DFT results

- CH2CH_ad → C2H2_ad + H_ad on PtSi (011) (Si-terminated, axes b < a < c): RPBE//rev-vdW-DF2 (remark: not checked against measurements) ΔE_r (each adsorbed species calculated separately) 0.00 eV
- thermal ALD of CoSi2 on Si-terminated CoSi2(111) from Co(CH2CHCH2)(CO)3, then SiCl4, then H2, doses: 10 Pa for 2 s then 100 Pa for 10 s then 100 Pa for 10 s, with 5 s purges: a mean-field microkinetic model on RPBE//rev-vdW-DF2 (worse than guessing on published processes) (remark: this model missed its lab check; growth from the precursor alone may be false; the model has no sink for the precursor's carbon, so any that stays limits growth; no growth of CoSi2; that may be false, as this functional puts deposition too far uphill) net number of Co atoms deposited per unit area per cycle at 400 °C 0.00 atoms/nm², net number of Si atoms deposited per unit area per cycle at 400 °C 0.00 atoms/nm²
- amorphous mixed oxide of indium, gallium and zinc in the atomic proportions 3:2:1, In atom (neighbours O at 2.14, 2.14, 2.19, 2.20 and 2.31 Å; H at 1.86 Å; nearest metal Ga at 3.01 Å; 1.86 Å from the defect) at an O vacancy holding one H (charge +1; as H on metal; the missing O was bonded to 3 In and 1 Ga; nearest metals Ga at 2.1 Å, In at 2.2 Å, In at 2.3 Å, In at 2.6 Å and Zn at 3.6 Å): LAK on r²SCAN geometries (remark: such values missed their lab check, which had only other elements; a learned potential made the glass) ¹¹⁵In quadrupolar coupling constant C_Q 185 MHz, electric field gradient asymmetry parameter 0.53
- indium-doped SiGe (F-43m) with a dopant concentration of 8.7×10²⁰ atoms/cm³ (3.7% of the silicon replaced), ordered alloy, periodic array of neutral dopants, at the undoped r2SCAN lattice, no spin-orbit coupling: HSE06 on r²SCAN geometries (remark: this method missed its lab check) calculated Δ(E_C − E_V) of the pristine host with the same density p of jellium-compensated holes -0.012 eV, optical mass m_opt with the acceptors replaced by host atoms and jellium at the same hole count 0.326 m_0, unscreened plasma frequency ħω_p (undoped host, same hole density, compensating jellium) 1.92 eV
- gaseous Ti(OMe)3, name: trimethoxotitanium: CCSD(T)//ωB97X-D3(BJ) (remark: not checked against measurements) adiabatic IP 6.56 eV
- rutile TiO2 with 2 Al for Ti and 2 F for O in 8 formula units, lowest arrangement found, stress-free, space group Cm: DFT-PBEsol (remark: not checked against measurements) frequency of the lowest optical mode at Γ in the 24-atom cell without LO-TO splitting 96 cm^-1, frequency of the highest zone-center optical mode (24 atoms per cell, no LO/TO splitting) 815 cm^-1
- cubic NiAl [No. 221], step (edge ∥ [011]) on the (100) surface (Al termination), unreconstructed, one layer high, from the vicinal (2 -1 1) surface with terraces 4.0 Å wide, second lowest-energy edge termination in PBEsol at midway chemical potentials, whose least coordinated atom is Ni with 8 neighbours, with 1 fewer Al atom per period than the crystal and its terraces would have: LDA on rescaled PBEsol geometries (remark: the same calculation in r2SCAN+rVV10 missed its lab check) step energy per repeat unit at the midpoint of the pure-element chemical potential limits 576 meV, step energy per unit length at chemical potentials midway between the pure-element limits 143.5 meV/Å, step formation energy per period in the Ni-rich limit (μ_Ni of pure Ni) -134 meV, step formation energy per period in the Al-rich limit (μ_Al of pure Al) 1286 meV
- acetylacetone (enol) adsorbed on bare Ge(100), with buckled dimers (p(2×2)), coverage 0.78 per nm², intact: r²SCAN+rVV10 length of the shortest adsorbate-to-surface C-Ge bond 2.05 angstrom, length of the shortest adsorbate-to-surface O-Ge bond 1.87 angstrom, maximum change in C–O bond length upon adsorption 0.116 angstrom, largest change in C-C bond length on adsorption 0.114 angstrom, maximum change in O–H bond length upon adsorption -0.066 angstrom
- gas-phase reaction BCl2(NMe2) → BHCl2 + MeN=CH2: ωB97M-V//PBE0-D3(BJ) (remark: not checked against measurements) ΔH_298K for the reaction 230.9 kJ/mol, reaction Gibbs free energy at 298 K and 1 bar 179 kJ/mol, reaction Gibbs free energy at 500 K and 1 bar 143 kJ/mol, reaction Gibbs free energy at 700 K and 1 bar 108 kJ/mol
- Ni_6 cluster on bare TaN(100) with a distorted cubic structure of the substrate, unreacted with the surface: r²SCAN+rVV10 (remark: this method missed its lab check; rests on an intact structure that is metastable against reacting with the surface; the slab's magnetism may be an artefact; the heaped form may be barely stable, or a saddle; a soft, vacancy-free slab, unlike the real crystal; the flat form isn't level) energy of the heaped or upright form less the flat-lying form 0.36 eV
- diamond cubic Si [Fd-3m], Sb on Si's site next to interstitial C, charge +2, spin 1/2, about Cs symmetry: hybrid DFT (HSE06) total spin population on the C atoms 0.55 electrons, total spin population on the Sb atoms 0.00 electrons, total spin population on the Si atoms 0.45 electrons
- gaseous RhOI2, name: diiodooxorhodium: ωB97M-V//ωB97X-D3(BJ) (remark: not checked against measurements; probably a little low, as the bonds to iodine come out too short) VDE of the anion 4.16 eV
- cubic TiC [No. 225], vacancy-assisted Co migration, on Ti's site, paired with a vacancy of Ti: PBEsol on r²SCAN geometries (remark: not checked against measurements; an upper bound; a lower path may be missing; activation energies built on it missed their lab check) migration energy for three-dimensional diffusion 5.86 eV, E_saddle,max (solute hops) − E_min (solute–vacancy pair) 4.19 eV
- short-circuited Ir(111)/HfO2(001)/Ir(111) capacitor with a polar Pca2_1 film, 8 cation planes thick, fcc Ir strained to fit the film, abrupt single-domain model, polarization counted from cubic fluorite: PBEsol with a finer k-mesh on r²SCAN+rVV10 geometries (remark: the same calculation in HSE06 missed its lab check; the electrode is strained by up to 6.4%) Schottky barrier for electrons Φ_Bn (P away from the contact) 2.52 eV, electron barrier height for polarization directed toward the interface 2.57 eV, hole SBH at the interface on the tail side of the polarization vector 1.86 eV, p-type Schottky barrier with polarisation pointing towards the interface 1.81 eV
- rutile-phase TiO2 containing 1 Al in place of Ti and 1 F in place of O per 8 formula units, lowest arrangement found, (110) film clamped to the lattice of MoO2, space group P1, the ideal rutile cell's axes a ≤ b: PBEsol on r²SCAN+rVV10 geometries (remark: this method missed its lab check) optical dielectric constant along the a axis 5.71, ε_∞ along b 5.65, cc component of the high-frequency dielectric tensor ε_∞ 7.07
- gaseous V(CF3)Cl3, name: trichloro(trifluoromethyl)vanadium: binary-encounter-Bethe (BEB) theory on Hartree-Fock orbitals with an ωB97M-V threshold (remark: not checked against measurements; Hartree-Fock's electronic state may differ from DFT's) total cross section for ionization by electron impact at 70 eV 14.7 Å², total cross section for ionization by electron impact at 100 eV 14.9 Å², total cross section for ionization by electron impact at 200 eV 12.6 Å², total cross section for ionization by electron impact at 500 eV 7.86 Å², total cross section for ionization by electron impact at 1000 eV 4.88 Å²